GaNbSc2C in P4/mmm, No. 123 / DFT-r2SCAN / minimum optical phonon frequency ω_min at the Γ point (imaginary modes negative) 112.4 cm-1
Mo2VP3 in R32, No. 155 / rMS-RPBEl / average volume per atom 14 Å³/atom
MgSrRb2Sb2 in P-4m2, No. 115 / DFT-PBEsol / G_VRH 10.38 GPa / Young's modulus (Voigt–Reuss–Hill average) 26.50 GPa / stiffness matrix element C11 37.35 GPa / stiffness matrix element C12 11.04 GPa / stiffness matrix element C13 12.40 GPa
Ta2HgO6 in Imm2, No. 44 / GAM (remark: without LO-TO splitting) / highest phonon wavenumber at q = 0 (without LO–TO splitting) 878 cm-1